Simulation summary

InGa2B2As5 in No. 160, external pressure of 6 GPa
functional: DFT (PBEsol)
computed band gap: 0.00 eV

B2 TiRu in Pm-3m
functional: AM05
density of states within about 0.4 eV of the Fermi level: 0.290 states/eV per atom